Computed values

When Pd2Pt2GeSi3 [Pm] (on the lattice of Ni2Pt2GeSi3) is calculated with r2SCAN, the density of electronic states g(E) within roughly 0.2 eV on either side of the Fermi level is 0.206 states/eV per atom.

We ran PBE on HfO6PbSr2 [Amm2, #38] (on the lattice of Sr2HfTiO6) and found that its computed min. direct gap is 2.589 eV.

When ScAlO3 (scandium aluminate) [C2/m, #12] is calculated with PBE (remark: doubtful: it includes the strain energy of another functional's geometry), the formation enthalpy is -3.2 eV per atom.

When IrRuSi4 [R-3m, #166] (-0.5% biaxial strain in the (0001) plane) is calculated with PW91, the density of electronic states g(E) within roughly 0.2 eV on either side of the Fermi level is 0.547 states/eV per atom.

When AlCoNb [Amm2, #38] (-0.5% uniaxial strain along [010]) is calculated with PET-OMat-S (machine-learned potential), the elastic strain energy is 0.319 meV per atom and the axial stress under uniaxial loading (tensile positive) is -1.381 GPa.

We ran PBE+D3(BJ) on LiO8 [C2/m] (+2% biaxial strain in the (001) plane) and found that its strain perpendicular to the (001) plane is -0.978 %.

When B6Sb [R-3m] is calculated with r2SCAN, the formation enthalpy is 0.0 eV per atom.

When a nanosheet of SbScTe3 is calculated with PBEsol (remark: doubtful), the ionization potential is 4.5 eV.